- α-cristobalite SiO2(101) with 4.9 single silanols per nm², reaction O-SbCl2* + H2O → O-SbCl(OH)* + HCl (co-reactant's ligand exchange; following O-H* + SbCl3 → O-SbCl2* + HCl; the grafted Sb is bonded to one O of the surface), 1.63 nm² cell: ωB97M-V//r2SCAN+rVV10 with a CCSD(T) cluster correction (remark: r2SCAN+rVV10 missed its lab check on barriers; a barrierless path may exist; the products lie above the transition state; the saddle covers only part of the step) activation barrier from the adsorbed state 0.84 eV, energy of the transition state above the separated reactants 0.14 eV, overall reaction barrier, maximum energy rise from any state to a subsequent state, including product desorption 1.13 eV
- bare Pt(111), reaction TiCl3* → TiCl2* + Cl* (further dissociation; following TiCl4 → TiCl3* + Cl*; the grafted Ti is bonded to three Pt of the surface), 1.07 nm² cell: rev-vdW-DF2//r2SCAN+rVV10 (remark: not checked against measurements; a higher saddle may lie on the way; its electronic state is in doubt; the saddle covers only part of the step; the saddle may be that of another motion) activation energy E_a 0.52 eV, reverse barrier height E_b,rev 0.11 eV
- β-Si₃N₄(0001) slab with 6.0 NH₂ and 6.0 NH surface sites per nm², reaction N-ZrCl(NH2)2* + NH3 → N-Zr(NH2)3* + HCl (co-reactant's ligand exchange; following N-H* + ZrCl4 → N-ZrCl3* + HCl and then N-ZrCl3* + NH3 → N-ZrCl2(NH2)* + HCl and then N-ZrCl2(NH2)* + NH3 → N-ZrCl(NH2)2* + HCl; the grafted Zr is bonded to one N and three NH2 of the surface), lateral cell size 1.50 nm²: RPBE//r2SCAN+rVV10 (remark: r2SCAN+rVV10 missed its lab check on barriers) E_a (from the adsorbed state) 0.97 eV, ΔE_TS (vs. separated reactants) 0.78 eV, reverse activation barrier from an intermediate 0.82 eV, effective barrier with desorption included (largest climb from any state to a later one along the reaction path) 1.77 eV
- H-passivated GaN(0001̄), reaction Zn(C2H5)2(g) + H* → ZnC2H5* + C2H6(g) (exchange with a surface group; the molecule's C atom bonds to the surface group's H atom, and the rest of the molecule stays on the surface) at a surface N atom, 75% H coverage of the top-layer atoms, lateral cell area 1.05 nm²: ωB97M-V//r2SCAN+rVV10 (remark: not checked against measurements) activation barrier from the adsorbed state 1.30 eV, energy of the transition state above the separated reactants 0.00 eV, reverse barrier height with respect to the products in their adsorbed state 1.19 eV, overall reaction barrier, maximum energy rise from any state to a subsequent state, including product desorption 1.30 eV
- otherwise H-covered Ge(110), reaction GeH3Cl(g) → GeH3* + Cl* (dissociative adsorption) at two bonded surface atoms (bare Ge and bare Ge), 1.36 nm² cell: HSE06-D3(BJ)//r2SCAN+rVV10 (remark: r2SCAN+rVV10 missed its lab check on barriers) activation barrier from the adsorbed state 0.37 eV, energy of the transition state above the separated reactants -0.19 eV, reverse barrier height E_b,rev 1.98 eV, maximum uphill energy along the reaction pathway, from any state to any later one 0.37 eV
- amorphous-phase HfSiO₄, reaction Si-O + NH3 → Si-NH2 + H-O of one molecule with one Si-O bond, one typical site, d(Si–O) = 1.59 Å, ∠Si–O–Hf = 157°, attacked Si coordination 4 O, leaving O coordination 1 Si + 1 Hf: PBE0-D3(BJ) on r2SCAN+rVV10 geometries (remark: barely checked against measurements; a learned potential made the glass; other bonds change too; probably about 0.2 eV too low, to judge by coupled cluster on molecules; the search is unsure in glasses with a metal; includes the molecule's move from another atom, where it may react more easily; the attacked bond doesn't fully break; a higher saddle may lie on the way) transition-state energy above the molecule's lowest state beside the bond 3.31 eV
- bare (110) facet of GaSb, etch step (*F)(*SbH)GaF2 → the surface without it + GaF3(g) (GaF3 leaving; once the site has reacted with 3 HF), A = 1.58 nm² per surface cell: rev-vdW-DF2//r2SCAN+rVV10 (remark: not checked against measurements; no saddle was found) energy barrier 1.45 eV
- m-ZrO₂(1̄11) with a fluorinated surface holding 18.0 F atoms per nm², etch step HF(g) → F (on 1 Zr) + H (on 1 O), with the surface's Zr-F and Zr-F formed, and O-Zr and Zr-F parted (HF splitting its H-F bond, starting over Zr and O), 1.33 nm² slab model: rev-vdW-DF2//r2SCAN+rVV10 (remark: not checked against measurements; a higher saddle may lie on the way; the saddle covers only a later part of the step; the surface is metastable, as it has a lower form) energy barrier from the adsorbed reactants to the transition state 0.99 eV, ΔE_TS vs. isolated reactants 0.37 eV
- clean α-Al₂O₃(0001), ligand transfer O* + PCl3 → O-PCl2* + Cl*, which hands Cl to a top Al atom (originally bonded to 3 O), A = 1.37 nm² per surface cell: r2SCAN+rVV10 (remark: not checked against measurements; no saddle was found) E_a from the initial state of the path 0.00 eV
- amorphous Si₂N₂O with NH₂, OH and NH surface densities of 1.7, 3.4 and 3.4 nm⁻², respectively, etch step (*NH)2(*O)Si(OH) + HF(g) + HF(g) → (*NH)(*O)SiF(OH) + *NH2 + HF(g) (HF breaking the Si-N back bond, with a second HF as the proton's relay), Si site with initial bond lengths Si-O 1.62, 1.66 Å and Si-N 1.70, 1.73 Å, breaking the 1.73 Å bond, 1.18 nm² cell: rev-vdW-DF2//r2SCAN+rVV10 (remark: r2SCAN+rVV10 missed its lab check on barriers; a higher saddle may lie on the way; its edge-sharing tetrahedra may be unusually reactive; one patch of a glass that a learned potential made; one site of one small amorphous model; the surface is metastable, as it has a lower form) energy barrier from the adsorbed reactants to the transition state 0.85 eV, ΔE_TS vs. isolated reactants -0.82 eV, energy barrier for the back reaction from the adsorbed product complex 0.74 eV
- clean GaAs(001) with the c(4×4)β reconstruction, reaction NH3(g) → NH2* + H* (dissociative adsorption) at the two atoms of one dimer (bare As and bare As), the block's central dimer, A_cell = 1.28 nm²: rev-vdW-DF2//r2SCAN+rVV10 (remark: r2SCAN+rVV10 missed its lab check on barriers) activation barrier from the adsorbed state 2.23 eV, energy of the transition state above the separated reactants 1.98 eV
- fluorinated bixbyite Y2O3(111), with 9.3 F per nm², etch step *YF3 + HF(g) → *YF3-F + H (on 1 O), where F is shared with Y (HF splitting its H-F bond), 1.94 nm² cell: r2SCAN+rVV10 (remark: not checked against measurements; the surface has many forms, and lower ones may exist) energy barrier from the adsorbed reactants to the transition state 0.95 eV, ΔE_TS vs. isolated reactants 0.07 eV, back-reaction barrier 0.17 eV